- monoclinic IGZO [P2/m, monoclinic], vacant Zn site adjacent to a Sn substitutional on Ga, with its cations ordered, net spin 1 μB at charge +2 and 0 μB at charge +1: DFT (r2SCAN) (remark: one charge is never the lowest (negative U); such energies were too low in their lab check) vertical PL energy, conduction band electron captured by the defect at q = +2 0.39 eV, Franck-Condon photoionization energy for hole release from charge +2 1.40 eV
- HZO [Pc, monoclinic], Ag substitutional on Hf, net spin 2 μB at charge +1 and 1 μB at charge 0, in a metastable form at charge 0: hybrid DFT (HSE06) (remark: the same atoms are lower as another defect; such energies were too low in their lab check) vertical PL energy, conduction band electron captured by the defect at q = +1 3.79 eV
- monoclinic hafnium oxide, vacant O site adjacent to an Al substitutional on Hf, on the O site with 4 Hf neighbours at a mean 2.20 Å, net spin 1 μB at charge 0 and 0 μB at charge -1, in a metastable form at charge 0: DD-r²SCAN (remark: such values missed their lab check) vertical PL energy, conduction band electron captured by the defect at q = 0 0.90 eV, vertical photoionisation energy for electron release from charge state -1 2.94 eV
- hexagonal gallium nitride, vacant Ga site adjacent to a Mg substitutional on Ga, net spin 3 μB at charge -1 and 2 μB at charge -2: DFT (r2SCAN) (remark: the spin is unsure; the pair isn't bound at some charges; such energies were too low in their lab check) vertical PL energy, conduction band electron captured by the defect at q = -1 0.74 eV, vertical photoionisation energy for electron release from charge state -2 1.49 eV, classical (Franck-Condon) emission energy for radiative hole capture at charge -2 0.88 eV, Franck-Condon photoionization energy for hole release from charge -1 1.62 eV
- monoclinic gallium oxide, vacant Ga site adjacent to a S substitutional on O, on the Ga site with 4 O neighbours at a mean 1.84 Å and the O site with 4 Ga neighbours at a mean 2.01 Å, net spin 1 μB at charge +2 and 0 μB at charge +1, in a metastable form at charge +2 and +1: hybrid DFT (HSE06) (remark: it has rearranged away from the named sites; one charge is never the lowest (negative U); the same atoms are lower as another defect; such energies were too low in their lab check) vertical PL energy, conduction band electron captured by the defect at q = +2 1.21 eV, vertical photoionisation energy for electron release from charge state +1 3.74 eV
- α-alumina, Ag substitutional on Al, net spin 1 μB at charge -1 and 0 μB at charge -2: HISS (remark: such values missed their lab check) vertical PL energy, conduction band electron captured by the defect at q = -1 3.52 eV, vertical photoionisation energy for electron release from charge state -2 6.75 eV, classical (Franck-Condon) emission energy for radiative hole capture at charge -2 2.70 eV, Franck-Condon photoionization energy for hole release from charge -1 5.93 eV
- 3C-silicon carbide [F4̄3m, cubic], Al substitutional on Si, net spin 1 μB at charge 0 and 0 μB at charge -1: HISS (remark: such values missed their lab check) vertical PL energy, conduction band electron captured by the defect at q = 0 1.85 eV, Franck-Condon photoionization energy for hole release from charge 0 0.90 eV
- silicon-I, O interstitial adjacent to a substitutional Al impurity, net spin 1 μB at charge 0 and 0 μB at charge -1: DFT (r2SCAN) (remark: one charge is never the lowest (negative U); such energies were too low in their lab check) vertical PL energy, conduction band electron captured by the defect at q = 0 0.63 eV, Franck-Condon photoionization energy for hole release from charge 0 0.15 eV
- hexagonal lanthanum oxide, Fe substitutional on La, net spin 5 μB at charge 0 and 4 μB at charge -1: DD-r²SCAN (remark: such values missed their lab check) vertical PL energy, conduction band electron captured by the defect at q = 0 0.97 eV, vertical photoionisation energy for electron release from charge state -1 4.21 eV
- wurtzite aluminum nitride, Ir substitutional on Al, net spin 2 μB at charge 0 and 3 μB at charge -1: DD-r²SCAN (remark: such values missed their lab check) vertical PL energy, conduction band electron captured by the defect at q = 0 2.07 eV, vertical photoionisation energy for electron release from charge state -1 4.03 eV, classical (Franck-Condon) emission energy for radiative hole capture at charge -1 2.62 eV, Franck-Condon photoionization energy for hole release from charge 0 4.58 eV
- low quartz (silica), C substitutional on O adjacent to an As substitutional on Si, net spin 1 μB at charge +2 and 0 μB at charge +1: HISS (remark: it has rearranged away from the named sites; the same atoms are lower as another defect; such values missed their lab check) vertical PL energy, conduction band electron captured by the defect at q = +2 5.84 eV, vertical photoionisation energy for electron release from charge state +1 8.78 eV, classical (Franck-Condon) emission energy for radiative hole capture at charge +1 0.20 eV, Franck-Condon photoionization energy for hole release from charge +2 3.13 eV
- cubic indium oxide, H interstitial adjacent to a Mo substitutional on In, on the In site with 6 O neighbours at a mean 2.19 Å, net spin 1 μB at charge +3 and 2 μB at charge +2: HISS (remark: the pair isn't bound at some charges; the host also self-traps holes; such values missed their lab check) classical (Franck-Condon) emission energy for radiative hole capture at charge +2 1.09 eV, Franck-Condon photoionization energy for hole release from charge +3 3.50 eV